Calculated properties

Within r2SCAN, an O atom (bonded to 1 In, 1 Ga and 1 Zn; 3.95 Å from the defect) at an O vacancy holding one H (charge -1; as H on metal; the missing O was bonded to 2 In and 2 Zn; nearest metals In at 2.2 Å, In at 2.3 Å, Zn at 2.4 Å, Ga at 2.9 Å and Zn at 3.0 Å) in amorphous multicomponent oxide with In, Ga and Zn cations in a mole ratio of 2:1:3 (remark: not checked against measurements; a learned potential made the glass; it may ionize in a larger cell; metals trap two of the electrons, and in HSE06 such forms are almost never as stable as charge +1; without the cell's charged background, about 0.2 eV higher per unit of positive charge; with the core hole its sign may differ) is found to have an initial-state ΔBE(O 1s) vs. the O mean in the defect-free film of 0.07 eV and a defect-induced initial-state shift in the O 1s binding energy of the same atom of 0.02 eV. An O atom (bonded to 2 In and 2 Zn; 2.80 Å from the defect) at an O vacancy (charge +2; the missing O was bonded to 2 In, 1 Ga and 1 Zn; nearest metals Ga at 2.1 Å, Zn at 2.4 Å, In at 2.4 Å, In at 2.7 Å and Ga at 3.0 Å) in amorphous multicomponent oxide with In, Ga and Zn cations in a mole ratio of 2:1:2 was studied in r2SCAN (remark: not checked against measurements; a learned potential made the glass; includes a lasting rearrangement of the glass; without the cell's charged background, about 0.2 eV higher per unit of positive charge; with the core hole its sign may differ), where its initial-state ΔBE(O 1s) vs. the O mean in the defect-free film equals 0.25 eV and its defect-induced initial-state shift in the O 1s binding energy of the same atom equals 0.21 eV. Within r2SCAN, an O atom (bonded to 4 In; 2.48 Å from the defect) at an O vacancy (charge +2; the missing O was bonded to 4 In; nearest metals In at 2.1 Å, In at 2.1 Å, In at 2.6 Å, In at 3.0 Å and In at 3.5 Å) in am-In₂O₃ (remark: not checked against measurements; a learned potential made the glass; without the cell's charged background, about 0.2 eV higher per unit of positive charge; with the core hole its sign may differ) is found to have an initial-state ΔBE(O 1s) vs. the O mean in the defect-free film of 0.45 eV and a defect-induced initial-state shift in the O 1s binding energy of the same atom of 0.30 eV. An O atom (bonded to 3 Ga; 2.93 Å from the defect) at an O vacancy holding one H (charge -1; as H on metal; the missing O was bonded to 1 In and 2 Ga; nearest metals Ga at 1.6 Å, Ga at 2.0 Å, In at 2.2 Å, Ga at 3.3 Å and Ga at 3.3 Å) in amorphous indium gallium oxide with an atomic In:Ga ratio of 1:5 was studied in r2SCAN (remark: not checked against measurements; a learned potential made the glass; metals trap two of the electrons, and in HSE06 such forms are almost never as stable as charge +1; without the cell's charged background, about 0.2 eV higher per unit of positive charge; with the core hole its sign may differ), where its initial-state ΔBE(O 1s) vs. the O mean in the defect-free film equals 0.12 eV and its defect-induced initial-state shift in the O 1s binding energy of the same atom equals 0.05 eV.